C5H7BrO2 (space group P212121); r2SCAN+rVV10; electron density of states mass 7.2 m_e; effective density of conduction states at 300 K 4.8e+20 per cm³; distance to the next conduction band 0.00 eV; hole mass 4.9 m_e; hole density of states mass 6.8 m_e; effective density of valence states at 300 K 4.5e+20 per cm³
monoclinic vanadium(III) phosphate (space group Cc); r2SCAN+U; electron density of states mass 14 m_e; effective density of conduction states at 300 K 1.3e+21 per cm³; distance to the next conduction band of its spin 0.00 eV; distance to the conduction bottom of the other spin 1.22 eV; hole mass 3.2 m_e; hole density of states mass 3.0 m_e
monoclinic Br8MnPbSr2 (space group P2/m); r2SCAN+U+rVV10; electron density of states mass 2.5 m_e; effective density of conduction states at 300 K 1e+20 per cm³; distance to the next conduction band of its spin 0.27 eV; hole mass 1.2 m_e; hole density of states mass 1.3 m_e; effective density of valence states at 300 K 3.5e+19 per cm³
Ca3Ag2Br8 (space group C2/m); r2SCAN+rVV10; electron density of states mass 0.49 m_e; effective density of conduction states at 300 K 8.6e+18 per cm³; distance to the next conduction band 1.22 eV; hole mass 6.0 m_e; hole density of states mass 8.3 m_e; effective density of valence states at 300 K 6e+20 per cm³
orthorhombic KPtRbS2 (space group Imm2); r2SCAN+rVV10; electron density of states mass 3.2 m_e; effective density of conduction states at 300 K 1.4e+20 per cm³; distance to the next conduction band 1.98 eV; hole mass 1.5 m_e; hole density of states mass 2.9 m_e; effective density of valence states at 300 K 1.2e+20 per cm³
monoclinic C3H6NO5PZn (space group P21/c); r2SCAN+rVV10; electron density of states mass 2.7 m_e; effective density of conduction states at 300 K 1.1e+20 per cm³; distance to the next conduction band 0.01 eV; hole mass 4.9 m_e; hole density of states mass 6.4 m_e; effective density of valence states at 300 K 4e+20 per cm³
C9H18O5 (space group P21); r2SCAN+rVV10; electron density of states mass 2.7 m_e; effective density of conduction states at 300 K 1.1e+20 per cm³; distance to the next conduction band 0.00 eV; hole mass 7.1 m_e; hole density of states mass 5.8 m_e; effective density of valence states at 300 K 3.5e+20 per cm³
trigonal Br6CaNaSm (space group P-31c); r2SCAN+rVV10; electron density of states mass 4.1 m_e; effective density of conduction states at 300 K 2.1e+20 per cm³; distance to the next conduction band 0.00 eV; hole mass 1.7 m_e; hole density of states mass 2.5 m_e; effective density of valence states at 300 K 9.7e+19 per cm³